Ba<sub>2</sub>Zn<sub>2</sub>AsSbF<sub>2</sub> in P4mm (uniaxial strain ε = -0.5% along [100]) was studied in DFT (r2SCAN), where its E<sub>strain</sub> equals 0.155 meV per atom and its σ<sub>uniaxial</sub> (tensile > 0) equals -0.441 GPa. HgTe in F-43m (-1% uniaxial strain along [110]) was studied in PET-MAD-S 1.6 (machine-learned potential), where its E<sub>strain</sub> equals 0.358 meV per atom and its σ<sub>uniaxial</sub> (tensile > 0) equals -0.318 GPa.